First-principles data

| Crystal | Symmetry | Case | measured | Theory | Remark | Result |
|---|---|---|---|---|---|---|
| eta-TiNi3 | P63/mmc | (0001) surface, 6.2 Å film | - | r2SCAN | doubtful | density of states within about 0.2 eV of the Fermi level 0.814 states/eV per atom |
| Ti2Cu | I4/mmm | (100) surface, 7.2 Å film | - | PBEsol | - | work function 3.6 eV |
| hcp Re | P63/mmc | - | - | r2SCAN | doubtful | mean Fermi velocity 5.157 10⁵ m/s |
| Pb$_{4}$SnS$_{2}$Te$_{3}$ | #166 | (11$\bar{2}$0) face, 8.8 Å film | - | PBEsol | - | surface energy 0.3 J/m2 |
| TiAl | #129 | (1 0 0) face, 8.4 Å film | - | r2SCAN+rVV10 | - | density of states within about 0.2 eV of the Fermi level 0.918 states/eV per atom |
| ordered Hf$_{0.5}$Ti$_{0.5}$S$_{2}$ | #10 | 2D form, 1 layer | - | SCAN | - | calculated band gap 0.7 eV |
| HfZrCu | #107 | (1 0 0) face, 9.5 Å film | - | r2SCAN+SOC | - | density of states within about 0.2 eV of the Fermi level 0.865 states/eV per atom |
| ZrTiSi2 | Pmn21 | (100) surface, 5.5 Å film | - | LDA | doubtful: it includes the strain energy of another functional's geometry | surface energy 2.2 J/m2 |
| Ca$_{2}$SnO$_{4}$ | #55 | - | - | PW91 | doubtful: it includes the strain energy of another functional's geometry | energy of formation -2.6 eV/atom |
| Ga$_{7}$As$_{3}$Sb$_{4}$ | #8 | Ge$_{Ga}$ (site 7 of 7), 3.57% Ge | - | PBEsol | - | calculated gap between filled and empty levels 0.000 eV |
| Ti$_{2}$Ga | - | (10$\bar{1}$0)-oriented slab, about 8 Å thick | - | PBEsol | - | work function 3.9 eV |
| ordered Mg$_{0.875}$Zn$_{0.125}$O | #10 | - | - | PBEsol | - | calculated widest gap near the Fermi level 3.749 eV; calculated gap between filled and empty levels 3.749 eV |
| SnGeSeTe | #8 | (0 1 0) face, 8.4 Å film | - | PBEsol | - | mean distance to the nearest neighbour 2.697 Å; distance between the film's outermost nuclei 6.650 Å; shortest distance between two atoms 2.565 Å |
| ordered MoS$_{1.5}$Te$_{0.5}$ | - | 2D form | - | PET-OMAD-S (machine-learned potential) | - | energy of formation -0.8 eV/atom |
| Au3AgIn | P3m1 | - | - | PBEsol | - | lattice constant a 4.514 Å; lattice constant c 5.605 Å |
| PdCs$_2$I$_6$ | I4/mmm, tetragonal | (100)-oriented surface, slab thickness = 4.6 Å | - | PBE | - | surface energy 0.1 J/m2 |
| PtNiAl$_{2}$ | #139 | - | - | r2SCAN+SOC | - | density of states within about 0.4 eV of the Fermi level 0.402 states/eV per atom |
| gray antimony (Sb) | - | - | - | PBE | doubtful | density of states within about 0.2 eV of the Fermi level 0.067 states/eV per atom |
| HgSiCSe | R3m | sheet, 1 layer | - | PET-MAD-S 1.6 (machine-learned potential) | doubtful: it includes the strain energy of another functional's geometry | energy of formation 0.7 eV/atom |
| In3GaTe2SeS | Cm | - | - | r2SCAN+D3(BJ) | - | hole mass (harmonic mean over directions) 0.237 m_e; energy of mixing from In4Te2SeS and Ga4Te2SeS in the Cm structure -2.033 meV/atom |
| Sn$_{3}$SiGe$_{2}$C$_{6}$ | #8 | - | - | HSE06@PBE | - | calculated band gap 1.9 eV |
| β-PbO | Pbcm | sheet, 1 layer | bulk PbO (massicot, Pbcm): band gap = 2.8 eV | LDA | - | calculated band gap 2.6 eV |
| Rb3Ag2AuC6N6 | P-1 | - | - | PET-OMat-S (machine-learned potential) | - | energy of formation -0.1 eV/atom |
| ordered W$_{0.5}$Mo$_{0.5}$O$_{3}$ | #26 | - | - | rev-vdW-DF2 | - | lattice constant a 3.740 Å; lattice constant b 3.842 Å; lattice constant c 14.17 Å; density 6.128 g/cm³; mean distance to the nearest neighbour 1.788 Å; mean spacing of the layers 7.087 Å |
| BiSb$_{3}$Se$_{2}$Te$_{4}$ | #160 | Sn$_{Sb}$ (site 1 of 3), 11.1% Sn | - | PBE+D3(BJ) | doubtful: the moment doesn't fit the electron count, so bands are partly filled on this k-mesh | net spin moment of the cell 0.507 μB; largest spin moment on one atom 0.054 μB |
| Ta$_{3}$NbN$_{4}$Br$_{4}$ | #156 | - | - | PBE+D3(BJ) | - | density of states within about 0.4 eV of the Fermi level 0.427 states/eV per atom; energy of mixing from NbNBr and TaNBr in the P3m1 structure 10.04 meV/atom |
| Sc$_{9}$Al$_{2}$InN$_{12}$ | #12 | - | - | PBE | - | hole mass (harmonic mean over directions) 0.576 m_e |
| Cu2InGaO4 | P-3m1 | neutral Ga vacancy, 32-atom cell | - | PBEsol | - | mean outward shift of the defect site's first shell of neighbours 0.200 Å; largest shift of a host atom 0.230 Å |
| Nb$_{2}$CN | #164 | (10$\bar{1}$0) face, 10.4 Å film | - | PBEsol | - | surface energy 2.6 J/m2 |
| orthorhombic PtSi | - | (0 1 0) face, 9.0 Å film | - | optB88-vdW | doubtful | density of states at the Fermi level 0.339 states/eV per atom |
| Hf$_{2}$SnSiO$_{8}$ | #119 | - | - | PBEsol | - | mean electron mass 0.54 m_e |
| Sn$_{6}$Ge$_{5}$Si | #1 | neutral H$_{i}$, 24-atom cell | - | PBE | doubtful | density of states within about 0.4 eV of the Fermi level 0.160 states/eV per atom |